{"formula": "Pt(111) deposited on Pr2O2S(0001), coincidence cell 4", "xc": "r²SCAN+rVV10", "remark": "this method failed a lab check: work of separation", "ideal work of separation [J/m2]": 1.32}
{"formula": "I4/mmm In(001) on P63/mmc Ti2InN(10-11), fit 4", "xc": "r²SCAN+rVV10", "ideal work of separation [J/m2]": 1.75, "shortest interatomic distance across the interface [Å]": 2.81, "contact potential V_c [eV]": 0.231}
{"formula": "MgCN2(01-12) deposited on CaMoO4(101)", "xc": "r²SCAN+rVV10", "ideal work of separation [J/m2]": 0.592, "shortest interatomic distance across the interface [Å]": 2.12, "dipole potential step across the interface [eV]": 0.262}
{"formula": "TaS3(10-2) deposited on TmIn3(100)", "xc": "r²SCAN+rVV10", "ideal work of separation [J/m2]": 0.963, "shortest interatomic distance across the interface [Å]": 2.63, "contact potential V_c [eV]": 1.69}
{"formula": "F-43m ZnSe(100) on I-4 Hg2GeSe4(001)", "xc": "r²SCAN+rVV10", "ideal work of separation [J/m2]": 0.836, "shortest interatomic distance across the interface [Å]": 2.49, "dipole potential step across the interface [eV]": 0.650}
{"formula": "Ni2In3(01-11) deposited on Au(100), coincidence cell 3", "xc": "r²SCAN+rVV10", "ideal work of separation [J/m2]": 2.22, "shortest interatomic distance across the interface [Å]": 2.54, "contact potential V_c [eV]": -0.882}
{"formula": "Ta(100) deposited on Ti5Si3(10-10)", "xc": "r²SCAN+rVV10", "ideal work of separation [J/m2]": 4.17, "shortest interatomic distance across the interface [Å]": 2.38, "contact potential V_c [eV]": 0.0958}
{"formula": "F-43m SiGe(110) on R-3m KErTe2(10-14)", "xc": "r²SCAN+rVV10", "ideal work of separation [J/m2]": 0.681, "shortest interatomic distance across the interface [Å]": 2.64, "dipole potential step across the interface [eV]": 1.16}
{"formula": "AlInP2(100) [zincblende (110)] deposited on monoclinic Ga2O3(100)", "xc": "r²SCAN+rVV10", "ideal work of separation [J/m2]": 0.923, "shortest interatomic distance across the interface [Å]": 1.82, "dipole potential step across the interface [eV]": 0.622}
{"formula": "Fm-3m TbAs(100) on Fm-3m Al(100)", "xc": "r²SCAN+rVV10", "ideal work of separation [J/m2]": 1.12, "shortest interatomic distance across the interface [Å]": 2.54, "contact potential V_c [eV]": -0.295}
{"formula": "Fd-3m LiGa(110) on Fm-3m Cu(110), fit 2", "xc": "r²SCAN+rVV10", "ideal work of separation [J/m2]": 2.61, "shortest interatomic distance across the interface [Å]": 2.48, "contact potential V_c [eV]": -0.466}
{"formula": "P63/mmc Os(0001) on P-4m2 AlInAs2(100) [zincblende (110)], fit 2", "xc": "r²SCAN+rVV10", "remark": "this method failed a lab check: work of separation", "ideal work of separation [J/m2]": 2.94}
{"formula": "cubic LaAlO3(110) deposited on SrTiO3(110)", "xc": "r²SCAN+rVV10", "ideal work of separation [J/m2]": 3.41, "shortest interatomic distance across the interface [Å]": 1.91, "dipole potential step across the interface [eV]": -0.0463}
{"formula": "In(101) deposited on Sn(100), coincidence cell 4", "xc": "r²SCAN+rVV10", "ideal work of separation [J/m2]": 1.06, "shortest interatomic distance across the interface [Å]": 3.02, "contact potential V_c [eV]": -0.0528}
{"formula": "Ca3BN3(110) deposited on Zn2PN3(100)", "xc": "r²SCAN+rVV10", "ideal work of separation [J/m2]": 1.58, "shortest interatomic distance across the interface [Å]": 2.05, "dipole potential step across the interface [eV]": -1.98}
{"formula": "SrSb2O6(11-20) deposited on hexagonal MoTe2(0001)", "xc": "r²SCAN+rVV10", "ideal work of separation [J/m2]": 0.357, "shortest interatomic distance across the interface [Å]": 3.08, "dipole potential step across the interface [eV]": 0.303}
{"formula": "P41212 TeO2(110) on I-42d CuGaSe2(101)", "xc": "r²SCAN+rVV10", "ideal work of separation [J/m2]": 0.543, "shortest interatomic distance across the interface [Å]": 1.89, "dipole potential step across the interface [eV]": -0.773}
{"formula": "R3m BaTiO3(11-20) on P21/c La2Si2O7(011)", "xc": "r²SCAN+rVV10", "ideal work of separation [J/m2]": 1.09, "shortest interatomic distance across the interface [Å]": 2.33, "dipole potential step across the interface [eV]": 1.69}
{"formula": "NdTe(100) deposited on BaO(100)", "xc": "r²SCAN+rVV10", "remark": "this method failed a lab check: work of separation", "ideal work of separation [J/m2]": 0.500}
{"formula": "NaTmS2(10-14) deposited on CuInSe2(110)", "xc": "r²SCAN+rVV10", "ideal work of separation [J/m2]": 0.566, "shortest interatomic distance across the interface [Å]": 2.32, "dipole potential step across the interface [eV]": -1.15}
{"formula": "SiSe2(110) deposited on KNiF3(100)", "xc": "r²SCAN+rVV10", "ideal work of separation [J/m2]": 0.296, "shortest interatomic distance across the interface [Å]": 2.66, "dipole potential step across the interface [eV]": -0.492}
{"formula": "PtP2(110) deposited on Cu2O(110)", "xc": "r²SCAN+rVV10", "ideal work of separation [J/m2]": 1.72, "shortest interatomic distance across the interface [Å]": 2.18, "dipole potential step across the interface [eV]": 0.592}
{"formula": "Im-3m Na(110) on Pm-3m LaMg(110), fit 3", "xc": "r²SCAN+rVV10", "ideal work of separation [J/m2]": 0.840, "shortest interatomic distance across the interface [Å]": 3.24, "contact potential V_c [eV]": -0.451}
{"formula": "Hg3S2Cl2(100) deposited on SrTiO3(100)", "xc": "r²SCAN+rVV10", "ideal work of separation [J/m2]": 0.850, "shortest interatomic distance across the interface [Å]": 2.08, "dipole potential step across the interface [eV]": 2.88}